r2SCAN+rVV10 run on tetragonal HfO2(101) deposited on Sb2Te3(0001) finished: work of separation = 0.420 J/m², shortest distance across = 2.92 Å, interface dipole = 0.174 eV
r2SCAN+rVV10 run on Ca4Sb2O(001) deposited on Si2CN4(100) finished: work of separation = 0.978 J/m², shortest distance across = 2.27 Å, interface dipole = -1.47 eV
r2SCAN+rVV10 run on Ti5Si3(10-10) deposited on HfO2(010) (Pbca) (remark: this method failed a lab check: work of separation) finished: work of separation = 2.61 J/m²
r2SCAN+rVV10 run on SmSF(001) deposited on CuGaSe2(110) finished: work of separation = 0.579 J/m², shortest distance across = 2.28 Å, interface dipole = -0.0985 eV
r2SCAN+rVV10 run on cubic CsPbBr3(100) deposited on BaZrO3(100) finished: work of separation = 1.08 J/m², shortest distance across = 2.77 Å, interface dipole = 1.30 eV
r2SCAN+rVV10 run on Cu(111)/baddeleyite-structured HfO2(111) interface (remark: this method failed a lab check: a work of adhesion's change between two substrates) finished: work of separation = 1.00 J/m², work of adhesion (at most twice the metal's surface energy) = 0.997 J/m², contact angle = 118 degrees
r2SCAN+rVV10 run on PdAs2(111) deposited on Cu(111) finished: work of separation = 2.42 J/m², shortest distance across = 2.33 Å, contact potential = -0.00813 eV
r2SCAN+rVV10 run on ScNi2(110) deposited on Ni3Sn4(001), coincidence cell 2 finished: work of separation = 3.08 J/m², shortest distance across = 2.36 Å, contact potential = -0.139 eV
r2SCAN+rVV10 run on Fm-3m Co2MnSn(110) on Fm-3m Co2MnGa(110) finished: work of separation = 4.51 J/m², shortest distance across = 2.46 Å, contact potential = -0.244 eV
r2SCAN+rVV10 run on C2 BaTi2O5(10-1) on Cmc21 BaMgF4(010) finished: work of separation = 0.903 J/m², shortest distance across = 2.06 Å, interface dipole = 0.350 eV
r2SCAN+rVV10 run on BaSe3(100) deposited on hexagonal CdS(11-20), coincidence cell 3 finished: work of separation = 0.514 J/m², shortest distance across = 2.76 Å, interface dipole = -0.319 eV
r2SCAN+rVV10 run on ThTe(100) deposited on Ca3Ti2O7(100) (remark: this method failed a lab check: work of separation) finished: work of separation = 2.35 J/m²
r2SCAN+rVV10 run on β-MoTe2(001) deposited on MoSe2(0001) (remark: this method failed a lab check: work of separation) finished: work of separation = 0.292 J/m²
r2SCAN+rVV10 run on BaSiO3(001) deposited on AgGaSe2(101) finished: work of separation = 0.526 J/m², shortest distance across = 2.24 Å, interface dipole = -1.78 eV
r2SCAN+rVV10 run on Pt(111)/CaTiO3(001) interface (remark: this method failed a lab check: a work of adhesion's change between two substrates) finished: work of separation = 1.21 J/m², work of adhesion (at most twice the metal's surface energy) = 1.21 J/m², contact angle = 115 degrees
r2SCAN+rVV10 run on K3OI(100) deposited on SrTiO3(110), coincidence cell 3 finished: work of separation = 0.581 J/m², shortest distance across = 2.32 Å, interface dipole = -1.59 eV